Calculated properties

r2SCAN meta-GGA run on MgNiGe2 in Cmcm finished: resistivity times mean free path along worst axis = 16.1 ×10⁻¹⁶ Ω m²
r2SCAN meta-GGA run on Hf2ZnSi in P21/m finished: resistivity times mean free path along worst axis = 35.5 ×10⁻¹⁶ Ω m²
r2SCAN meta-GGA run on Pd3AuAs8 in R-3 finished: resistivity times mean free path along worst axis = 25.9 ×10⁻¹⁶ Ω m²
r2SCAN meta-GGA run on LaScSe2 in R3m finished: resistivity times mean free path along worst axis = 56.7 ×10⁻¹⁶ Ω m²
r2SCAN meta-GGA run on AgIrO4 in P-1 finished: resistivity times mean free path along worst axis = 153 ×10⁻¹⁶ Ω m²
r2SCAN meta-GGA run on TiNb in P21/m finished: resistivity times mean free path along worst axis = 17.4 ×10⁻¹⁶ Ω m², spin polarisation of current = 8 %
r2SCAN+rVV10 run on La4RhSe3 in Cmmm finished: resistivity times mean free path along worst axis = 42.5 ×10⁻¹⁶ Ω m²
r2SCAN meta-GGA run on SrPd6As2 in P4/mmm finished: resistivity times mean free path along worst axis = 14.7 ×10⁻¹⁶ Ω m²